First-principles data

Al2Co6Mg3Si [Immm, #71], at 3 GPa / HSE06 / theoretical band gap: 0.00 eV
Ge2Ga2S5 [P-3m1], -3.6% biaxial strain in the (0001) plane / SCAN / theoretical band gap: 0.00 eV
Ge4Mn2Sc [I4/mmm, #139] / r²SCAN+rVV10 / formation energy: -0.18 eV per atom
F4O2TeTl2 [I4/m, #87] / mBJ / electron effective mass: 1.45 electron masses